First-principles data

| Formula | Symmetry | Method | Theoretical direct gap Eg^dir [eV] |
|---|---|---|---|
| BeCN2 | Pmc21 | DFT (r2SCAN) | 2.38 |
| CaBiO2Cl | R-3m, rhombohedral | hybrid DFT (HSE06) | 3.28 |
| CsScO2 | P63/mmc, hexagonal | r2SCAN+rVV10 | 3.46 |
| CeNH | R-3m, rhombohedral | hybrid DFT (HSE06) | 2.33 |
| Ba2RuH6 | Fm-3m, cubic | r2SCAN+rVV10 | 2.36 |
| chalcopyrite CaGeN2 | - | hybrid DFT (HSE06) | 4.03 |
| β-sulfur trioxide | - | hybrid DFT (HSE06) | 7.59 |
| Rb2SiF6 (rubidium hexafluorosilicate) | Fm-3m, cubic | hybrid DFT (HSE06) | 9.57 |
| BaSrScAlPo5 | Pnma | hybrid DFT (HSE06) | 1.17 |
| NaScTiO4 | Pnma | DFT (r2SCAN) | 3.05 |
| Zn2SiSb2I2 | P-4m2, tetragonal | r2SCAN+D4 | 0.66 |
| PbSb2O6 | P-31m | hybrid DFT (HSE06) | 3.75 |